Computed values

| compound | case | functional | result |
|---|---|---|---|
| the transition state of the gas-phase addition MoO2F2 + BCl3 → MoO(BCl2O)ClF2 | singlet path | ωB97X-D3(BJ) | interatomic distance R(B-Cl) of the cleaving bond 1.82 angstrom; Mayer bond order for the B-Cl bond being cleaved 1.03; interatomic distance R(Mo-Cl) of the incipient bond 2.85 angstrom; BO_Mayer(Mo–Cl) of the forming bond 0.35; interatomic distance R(B-O) of the incipient bond 2.05 angstrom; BO_Mayer(B–O) of the forming bond 0.28 |
| intermediate of the gas-phase ligand exchange TiCpCl3 + BH3 → TiHCpCl2 + BH2Cl | singlet state, after bond formation but before bond cleavage | ωB97X-D3(BJ) | r_B–Cl (bond formed during the reaction) 1.91 angstrom; MBO of the B–Cl bond that forms in the reaction 0.74 |
| reactant complex (RC) of the protolysis BCl3(g) + NH3(g) → BCl2NH2(g) + HCl(g) | spin multiplicity 1 | ωB97X-D3(BJ) | B–Cl separation for the bond that undergoes scission in the reaction 1.83 angstrom; Mayer bond order of the B–Cl bond broken in the reaction 1.18; H–N separation for the bond that undergoes scission in the reaction 1.02 angstrom; Mayer bond order of the H–N bond broken in the reaction 0.94; r_B–N (bond formed during the reaction) 1.62 angstrom; MBO of the B–N bond that forms in the reaction 0.82 |
| gaseous BCl(OH)2⁺ | doublet, cation of: chlorodihydroxyborane | ωB97X-D3(BJ) | B–Cl distance 1.962 angstrom; boron–oxygen distance (centre to ligand) 1.310 angstrom; bond angle ∠(Cl–B–O) 107 °; O–B–O angle 147 ° |